Formula & Space group & Case & Theory & Remark & Result \\
\hline
N adsorbed on the Al/Co-terminated (110) surface of CoAl with 14.3 preadsorbed O atoms per nm² & - & 0.91 nm² of surface per periodic cell & optB88-vdW//rev-vdW-DF2 & the same calculation in rev-vdW-DF2 missed its lab check on clean surfaces; the surface itself rearranges; the layer rearranges into a lower form than its reference; an adsorbed state may be short-lived; may include a further rebuilding of the surface; the layer is metastable & ΔEf [NH3(g)/H2(g) reference] 0.21 eV; adsorption energy difference from the bare surface (positive if weaker) 0.20 eV \\
interstitial O at the Σ3 (112)[1-10] symmetric tilt grain boundary in diamond-cubic Si & - & most stable interstitial site, charge 0, one solute atom per 1.45 nm² & DFT (r2SCAN) & not checked against measurements & E_seg relative to an interstitial site in bulk Si (negative if bound) -0.77 eV \\
step CH3CH2OH* → CH3CHOH* + H* on TMM-precovered Ru(0001) (2.9 TMM/nm²) & - & 1.02 nm² cell, tmm: trimethylenemethane & harmonic transition-state theory on optB88-vdW//rev-vdW-DF2 & the same calculation in rev-vdW-DF2 missed its lab check on clean surfaces' barriers & decadic logarithm of the forward rate coefficient in s⁻¹ at 200 °C -4.3; decadic logarithm of the forward rate coefficient in s⁻¹ at 300 °C -1.7; decadic logarithm of the forward rate coefficient in s⁻¹ at 400 °C 0.2; log10 of the reverse rate constant in s⁻¹ at 300 °C, per site at unit coverages 5.7; log10 of the reactive sticking coefficient at 300 °C, neglecting site blocking by the layer -13.8 \\
the reactant complex of the gas-phase protolysis NiCl2 + CH3CH2OH → Ni(CH3CH2O)Cl + HCl & - & triplet & r2SCAN-D4//ωB97X-D3(BJ) & not checked against measurements & enthalpy relative to the separated reactants at 298 K -96.3 kJ mol⁻¹ \\
splitting of the Si–Si linkage of SiH3-SiH3 (a cluster representing silicon) by HF dissolved in water & - & direct path (no adduct), 1 extra explicit water, 1 M etchant & DLPNO-CCSD(T)/CBS//B3LYP-D4 plus ωB97M-V/SMD solvation & this method missed its lab check; the change with temperature is unreliable; a structure keeps a stray imaginary mode & log10 k (Eyring, per bond, k in s⁻¹, 80 °C, 1 M etchant) -11.8 \\
aqueous oxidation of the Si-P bond of SiH2(OH)-PH2 (a cluster model of phosphorus-doped silicon) by peracetic acid with HF & - & extra explicit H2O: 3, etchant: 1 M and preassociated, oxidation: multistep & ωB97M-V/SMD//B3LYP-D4 & this method missed its lab check & G(reactant complex) − G(separated reactants) at 25 °C 24.9 kJ mol⁻¹; ΔG(INT) vs. separated reactants (adduct, 25 °C) 59.9 kJ mol⁻¹; Gibbs free energy of TS2 relative to the free reactants at 25 °C (P–O forms, Si–P breaks, O–O breaks and 2 H transfers) 89.7 kJ mol⁻¹; free energy of the product complex with respect to the isolated reactants at 25 °C -417.5 kJ mol⁻¹ \\
hexagonal B2 Nb1 & P6/mmm, #191 & Mo atom occupying a Nb lattice site & RPBE on r2SCAN geometries & not checked against measurements & defect formation energy of dissolved Mo, chemical potentials fixed by bulk Mo and bulk Nb 1.36 eV \\
gaseous CoCl2(SMe2) & - & name: dichloro(dimethyl sulfide)cobalt & G0W0@ωB97X-D3(BJ)//ωB97X-D3(BJ) & not checked against measurements & binding energy of occupied level 31, counted from the highest, with levels of like energy grouped 26.4 eV \\
a rearranged form of bare monoclinic ZrO2(001), after replacing 11.2 O per nm² by 2 F each & - & 1.07 nm² cell & HSE06//r2SCAN+rVV10 & a rebuilt layer, which a real surface needn't reach & vacuum-level shift ΔE_vac from the unmodified surface, with the slab-interior potential as reference -0.28 eV \\
pristine Ir(111) slab & - & band of the skeletal bend at CH bonded to two C and Ir (mixed with the bend of CH bonded to two C and Ir; skeletal bend at Ir bonded to two C and 9 Ir; the highest in wavenumber of 4 such; 2 modes per cell) at the reacting site after the step RuCp2 → Ru(C5H5)* + C5H5*, cell covering 1.0 square nanometres & r2SCAN+rVV10 & such values missed their lab check in r2SCAN+rVV10; the product may have lower forms & ν̃_harm of the band's lowest-wavenumber component 772 cm⁻¹; position of the band's highest-lying mode in the harmonic approximation 777 cm⁻¹ \\
reaction Cu(P(CH3)3)(acac)* → Cu(P(CH3)3)* + acac* on Al-terminated θ-CuAl2(001) precovered with 5.5 CH3 per nm² & - & 1.83 nm² cell, acac: acetylacetonate & harmonic transition-state theory on r2SCAN+rVV10//rev-vdW-DF2 & the same calculation in rev-vdW-DF2 missed its lab check on clean surfaces' barriers; the surface itself rearranges; the layer rearranges into a higher form than its reference, and a lower one may exist; only an estimate, as no saddle converged; may be too fast, as any rise to the separated fragments isn't counted & log10 of the reactive sticking coefficient at 300 °C, neglecting site blocking by the layer 0.0 \\
the transition state of the gas-phase protolysis Ir(OH)3F3 + H2O → Ir(OH)4F2 + HF & - & quartet path & ωB97X-D3(BJ) & - & d(Ir–F) of the breaking bond 2.63 Å; order of the breaking iridium-fluorine bond from Mayer analysis 0.17; d(H–O) of the breaking bond 1.46 Å; order of the breaking hydrogen-oxygen bond from Mayer analysis 0.21; length of the forming Ir–O bond 2.63 Å; MBO of the forming Ir–O bond 0.19 \\
initially bare amorphous InGaZnO4, then modified (added HF: 7.7 per nm²) & - & recoil ejection of InF from the surface, kick along the outward normal to the group InF as a whole, which has 3 In-O and 2 In-F bonds to the surface and whose In lies 1.80 Å below the highest atom, 1.16 nm² cell at 0 K & r2SCAN+rVV10 on r2SCAN geometries & not checked against measurements; a learned potential made the glass & E_removal (neutral InF to infinite separation, unrelaxed) 9.68 eV \\
cubic Cd1 Mg3 Te4 & P-43m, #215 & I atom occupying a Te lattice site, atomically ordered alloy, each species in equilibrium with its pure elemental phase & r2SCAN+rVV10 with HSE06 band edges & not checked against measurements & midgap formation energy 0.14 eV; stable charge state q at midgap EF 1 e \\
amorphous Si3N4 with 4.3 F and 4.3 NH per nm² & - & C atom (bonded to 3 H and N; one of 2 alike) of intact adsorbed HNMe2, coverage 0.86 per nm² & HSE06 ΔSCF on r2SCAN+rVV10 geometries & its lab check passed, but had no case like this; one small patch, and a learned potential made the glass; the surface is metastable, as it has a lower form & EB(C 1s) (adsorbate-free surface E_vac = 0, calibrated to one experimental line) 291.56 eV \\
zinc-blende BAs & - & K atom occupying a B lattice site & DD-RSH-CAM & not converged with the cell's size & ε(+1/0) − Ev 0.40 eV; Ec − ε(+1/0) 1.40 eV; ε(0/−1) − Ev 0.93 eV; Ec − ε(0/−1) 0.86 eV; ε(−1/−2) − Ev 1.42 eV; Ec − ε(−1/−2) 0.37 eV \\